According to DFT (PBEsol), Ni3Al [Pm-3m] (L12 structure, in shear on (111) along [-1-12], other stresses relaxed) has a net magnetisation per cell of 4 atoms at 0% shear deformation of 0.72 μB, a net magnetisation per cell of 4 atoms at 1.4% shear deformation of 0.72 μB, a net magnetisation per cell of 4 atoms at 3.5% shear deformation of 0.70 μB, a net magnetisation per cell of 4 atoms at 7% shear deformation of 0.64 μB, a net magnetisation per cell of 4 atoms at 10.5% shear deformation of 0.54 μB and a net magnetisation per cell of 4 atoms at 14% shear deformation of 0.42 μB.